First-principles data

Compound, Symmetry, System, Method, Remark, Result
rhombohedral HfTi₆Sn₄(101̄1) surface, R3̄m, 14.3 Å slab, hybrid DFT (HSE06), -, work function 3.8 eV
V2WB6, P6/mmm, "Mo substituting for V, 1 in 6", WC, doubtful: it includes the strain energy of another functional's geometry, substitutional energy 1.4 eV
rock-salt CrN, Fm-3m, "(001) surface, 4.1 Å film", DFT (r2SCAN), not the ground state; doubtful, DOS near E_F (about ±0.2 eV) 0.553 states/eV per atom; maximum site-projected spin moment 3.045 μ_B
bromide of Millon's base (Hg₂NBr), -, "Cl replacing Br (11-fold site), site fraction 1/8", DFT (r2SCAN), doubtful: two programs disagree under PBEsol, computed largest energy gap near the Fermi level 1.296 eV; computed electronic gap between occupied and empty levels 1.296 eV